Computed values

Crystal & Symmetry & System & Method & Remark & Result \\
\hline
Q³ α-cristobalite SiO$_{2}$(101) surface (4.9 SiOH nm⁻²) & - & band of the C-H stretch of CH bonded to two O (one mode per cell) at the reacting site after the step O-HfCl3* + HCOOH → O-HfCl2(O2CH)* + HCl (earlier: HfCl4 binds at O-H and loses Cl as HCl), slab model with a cell area of 1.6 nm² & r2SCAN+rVV10 & not checked against measurements; the product may have lower forms & infrared intensity (per cell, field normal to the surface) 3.1 km/mol \\
amorphous indium gallium oxide with an atomic In:Ga ratio of 3:1 & - & O atom (bonded to 4 In; 3.35 Å from the defect) at an O vacancy holding two H (charge 0; as two H on metals; the missing O was bonded to 4 In; nearest metals In at 2.2 Å, In at 2.2 Å, In at 2.2 Å, In at 2.4 Å and In at 3.7 Å) & DFT-r2SCAN & not checked against measurements; a learned potential made the glass; with the core hole its sign may differ & initial-state O 1s binding-energy shift (relative to its element's mean in the defect-free film) -0.12 eV; initial-state O 1s binding-energy shift (relative to the same atom without the defect) -0.01 eV \\
N$_{2}$H$_{4}$* → NH$_{2}$NH* + H* on Mo(321) precovered with 6.3 Br/nm² & - & periodic surface cell of 1.11 square nanometres & RPBE//rev-vdW-DF2 & the barrier may be too high, as the path starts above the reactants' lowest state & activation barrier from the adsorbed reactant 0.73 eV; reverse activation barrier from the separately adsorbed products 1.44 eV; energy of the transition state less that on the clean surface, both relative to the gas 0.57 eV \\
reaction 2 MoF6(g) + 4 (CH3)2NNH2(g) → Mo2N(s) + 4 CH3NCH2(g) + 3/2 N2(g) + 12 HF(g) & - & - & optB88-vdW//rev-vdW-DF2 & this method missed its lab check, putting depositions too far uphill & electronic reaction energy 4.40 eV; reaction free energy with each gas at 1 bar (200 °C) -4.58 eV; reaction free energy with each gas at 1 bar (300 °C) -6.27 eV; reaction free energy with each gas at 1 bar (400 °C) -7.96 eV \\
solid Co(tBu-amd)2 & - & molecular crystal, space group Aea2, 2 formula units per primitive cell & PBE0-D4//rev-vdW-DF2 & the same calculation in rev-vdW-DF2 missed its lab check on differences between like compounds; melting and decomposition are ignored; this method overstates metal-organics' vapor pressures, on average over tenfold; a very soft mode may overstate the entropy and pressure & log10 of the vapor pressure in Pa (50 °C) 3.8; log10 of the vapor pressure in Pa (100 °C) 5.9; log10 of the vapor pressure in Pa (150 °C) 7.5 \\
nitrogen vacancy near the Si$_{3}$N$_{4}$/Si(111) interface & - & z = 2.4 Å into a-Si$_{3}$N$_{4}$ (z = 0 at interface 1), bonding neighbors: 3 Si & DFT-r2SCAN & one site in one model; one charge is only metastable; the same calculation in HSE06 missed its lab check & transition level above valence band of Si (+1/0) 2.13 eV \\
Ru transport along the Σ7 symmetric tilt grain boundary of fcc Ir (boundary plane (321), tilt axis [-111]) & - & - & DFT-r2SCAN & this method missed its lab check & activation energy including any defect formation (along [-111]) 2.93 eV; activation energy including any defect formation (along [1-45]) 2.95 eV \\
gaseous TiCl(NMe2)2 & - & name: chlorobis(dimethylamido)titanium & binary-encounter-Bethe (BEB) theory on G0W0 levels//ωB97X-D3(BJ) & not checked against measurements & peak total electron-impact ionization cross section 24.9 Å²; electron energy at the peak of the ionization cross section 73 eV \\
Al$_{8}$SbAs$_{7}$ & #216 & Sc substitutional on Al, ordered alloy, 16e site, 4 As neighbours at a mean 2.48 Å, most favourable growth conditions, Δμ_Sc = -1.94 eV and Δμ_Al = 0 eV relative to the elements & r2SCAN with HSE06 band edges & the defect may not keep this charge in a larger cell; not checked against measurements & formation energy with Fermi level at valence band top (charge -1) 3.35 eV \\
single W adatom on a coherently strained Ir bilayer on a substrate of Rh(111) & - & - & DFT-PBEsol & not checked against measurements; the added element's arrangement is assumed & hopping diffusion barrier in the easiest direction 0.644 eV \\
beta-trisilicon tetranitride & - & B substitutional on Si complexed with a C substitutional on Si, spin-polarized, total moment 1 μB at charge state 0 and 0 μB at charge state -1, not the lowest-energy structure but a metastable one at charge state 0 & DFT-r2SCAN & the pair isn't bound at some charges; this method missed its lab check & transition level above valence band (0/-1) 0.38 eV; transition level below conduction band (0/-1) 4.60 eV \\
α-aluminium oxide & - & F substitutional on O complexed with a La substitutional on Al, most stable geometry for each charge state & DD-r2SCAN & not checked against measurements & relaxation volume (charge -1, Fermi level at the valence band top) 21.6 Å³; relaxation volume (charge -1, Fermi level at the conduction band bottom) 13.5 Å³; slope of the formation energy with tensile biaxial strain in the (001) plane (charge -1, Fermi level at the valence band top) -895 meV/%; slope of the formation energy with tensile strain under uniaxial stress along [100] (charge -1, Fermi level at the valence band top, minimum over orientations) -332 meV/%; slope of the formation energy with tensile strain under uniaxial stress along [100] (charge -1, Fermi level at the valence band top, maximum over orientations) -300 meV/% \\
a-Ga$_{2}$O$_{3}$ & - & Ga atom (bonded to 5 O; 3.67 Å from the defect) at an O vacancy (charge 0; the missing O was bonded to 3 Ga; nearest metals Ga at 1.4 Å, Ga at 1.6 Å, Ga at 2.3 Å, Ga at 3.1 Å and Ga at 3.6 Å) & DFT-r2SCAN & such values missed their lab check; a learned potential made the glass & quadrupole coupling C_Q of ⁷¹Ga 9.1 MHz; field-gradient asymmetry η 0.79 \\
4H-SiC & P63mc & P on C's site next to a vacancy of Si, 4H polytype, charge -3, on the Si site with 4 C at 1.88 to 1.89 Å and the C site with 4 Si at 1.89 Å, atom: Si with 3 C at 1.88 to 1.91 Å and 1 P at 2.18 Å, 2.2 Å from the defect & PBEsol ΔSCF on r2SCAN geometries & such values missed their lab check; the frozen core may make Si's shifts 10 to 20% too large & core-level Si 2p binding-energy shift (relative to the same site in the perfect crystal) -1.34 eV; core-level Si 2p binding-energy shift (relative to the mean over Si's sites in the perfect crystal) -1.32 eV \\
polar orthorhombic HfO$_{2}$ (No. 29) with 3.12% of the anions replaced by N and 1.56% of the O sites vacant to balance charge & - & (001) film, 0% biaxial strain, Hf$_{32}$O$_{61}$N$_{2}$ supercell, uniform switching with polar and spacer layers exchanging roles & r2SCAN+rVV10 & - & mean travel of the anions relative to the cations 0.554 Å; effective charge of an anion over its travel -1.98 e \\
Co(iPr-amd)2 adsorbed on Co/Si-terminated CoSi(100) precovered with 0.6 iPr-amd per nm² & - & 1.56 nm² cell, iPr-amd: N,N'-diisopropylacetamidinate & RPBE//rev-vdW-DF2 & the same calculation in rev-vdW-DF2 missed its lab check on clean surfaces; an adsorbed state may be short-lived; may be bound too weakly, as this method favours another spin & adsorption energy (negative if bound) 1.96 eV \\